Simulation summary

amorphous Si0.46Al0.25Ti0.2B0.09O1.83 was studied in r²SCAN with HSE06's shift (remark: a learned potential made the glass), where its calculated Tauc gap equals 4.573 eV and its refractive index at 633 nm equals 1.650.
Within r²SCAN with HSE06's shift, amorphous Ta0.7Ge0.16Pb0.09Ti0.05O2.26 (remark: a learned potential made the glass) is found to have a calculated Tauc gap of 4.594 eV and a refractive index at 633 nm of 2.084.